Calculated properties

When the reaction O-SiMe3* + Hf(NEtMe)4 → O-Hf(NEtMe)3* + SiMe3(NEtMe) (inhibitor's displacement; following O-H* + SiMe3(NMe2) → O-SiMe3* + HNMe2; the grafted Si is bonded to one O of the surface) on α-cristobalite SiO<sub>2</sub>(101) with 4.9 Q3 silanols (single Si-OH) per nm² (1.63 nm² cell) is calculated with HSE06-D3(BJ)//r2SCAN+rVV10 (remark: not checked against measurements; a higher saddle may lie on the way; other bonds change too), the reverse activation energy from the adsorbed products is 2.14 eV.